{"formula": "Fe4Ni4Rh5", "sg": "I4/m", "xc": "r²SCAN", "mean Fe Bader volume [Å^3]": 10.4, "mean Ni Bader volume [Å^3]": 11.3, "mean Rh Bader volume [Å^3]": 15.2}
{"formula": "Mo3 O8 Tl1", "sg": "No. 12", "xc": "r²SCAN+U shifted to the HSE06 gap", "n at 589 nm along the indicatrix axis 19° from the crystallographic c axis": 2.24, "RI at 589 nm (vibration direction 6° from b)": 2.37, "refractive index at 589 nm for light polarized at 22° to a": 2.42}
{"formula": "Pt1 Rh1 Zn1", "sg": "No. 6", "xc": "r²SCAN", "enthalpy of formation [eV atom⁻¹]": -0.34}
{"formula": "C26H16N8O2", "sg": "No. 2", "xc": "r²SCAN+rVV10 shifted to the HSE06 gap", "calculated E_onset − Eg [eV]": 0.06, "energy at which direct absorption first reaches 10 per micrometre [eV]": 1.01, "ideal solar cell efficiency for a 0.5 μm thick absorber with direct absorption only [%]": 16.4}
{"formula": "Ru1 Sc3 Zn2", "sg": "No. 123", "xc": "r²SCAN", "EFG Vzz (Ru) [×10²¹ V/m²]": 4.84, "η of the EFG at Ru": 0.00, "abs(CQ) for Ru [MHz]": 53.8, "position of the highest-frequency peak in the ruthenium NQR spectrum [MHz]": 16.1, "EFG Vzz (Zn) [×10²¹ V/m²]": -0.50, "η of the EFG at Zn": 0.00}
{"formula": "Al4 Au8 Y1", "sg": "No. 139", "xc": "r²SCAN", "400–700 nm absorption cross section per volume of a sphere in water in the small-particle limit [μm²/μm³]": 19, "700–1350 nm absorption cross section per volume of a sphere in water in the small-particle limit [μm²/μm³]": 3.6}
{"formula": "Ca4 Ga3 Mg1", "sg": "No. 123", "xc": "r²SCAN", "D(EF) [per eV per atom]": 0.51}
{"formula": "Ni4 Zr1", "sg": "No. 12", "xc": "r²SCAN", "enthalpy of formation [eV atom⁻¹]": -0.36}